compound; system; functional; remark; result
pristine Si(100) in the p(2×2) asymmetric-dimer structure; etch step CF3I(g) → CF3 (on 1 Si) + I (on 1 Si) (CF3I breaking its C-I bond), computational cell spanning 1.18 nm² in the surface plane; RPBE//r2SCAN+rVV10; not checked against measurements; "adsorption energy ΔE_ads of the unreacted species (more negative = more strongly bound) -0.20 eV; energy of reaction (infinitely separated reactants to product) -2.34 eV; ΔE of the same dissociation, separated reactants to lowest-energy product found, bonding not necessarily as in the equation -2.68 eV"
amorphous SiO2 slab carrying 4.1 F atoms per nm² of surface; "etch step (*O)2SiF2 + FNO(g) → (*O)SiF3 + *ONO (FNO breaking the Si-O back bond; once the site has reacted with 1 HF), Si site, starting coordination 2 F (1.56, 1.57 Å) + 2 O (1.60, 1.60 Å), rupture of the 1.60 Å bond, lateral cell area 1.45 nm²"; rev-vdW-DF2//r2SCAN+rVV10; "not checked against measurements; one patch of a glass that a learned potential made; one site of one small amorphous model; the surface is metastable, as it has a lower form"; "adsorption energy ΔE_ads of the unreacted species (more negative = more strongly bound) -0.32 eV; energy of reaction (infinitely separated reactants to product) -0.22 eV; reaction energy ΔE at the best site identified (product minus isolated reactants) -0.39 eV"
2×1-reconstructed Ge(001), otherwise Cl-terminated; reaction Si3H8(g) → Si2H5* + SiH3* (dissociative adsorption) at the two atoms of one dimer (bare Ge and bare Ge), cell cross-section 2.56 nm² parallel to the surface; RPBE//r2SCAN+rVV10; not checked against measurements; E_ads of the unreacted molecule (negative = bound) 0.09 eV
amorphous Si3N4 functionalized with NH2 (4.3/nm²) and NH (4.3/nm²); etch step (*N)2(*NH)Si(NH2) + H2O(g) → (*N)2(*NH)Si(OH) + NH3(g) (H2O replacing NH2), initial d(Si-N) = 1.71, 1.71, 1.81, 1.85 Å at the reacting Si, 1.71 Å bond broken, cell area 1.16 nm²; rev-vdW-DF2//r2SCAN+rVV10; "not checked against measurements; one patch of a glass that a learned potential made; one site of one small amorphous model; the surface is metastable, as it has a lower form"; adsorption energy ΔE_ads of the unreacted species (more negative = more strongly bound) -0.67 eV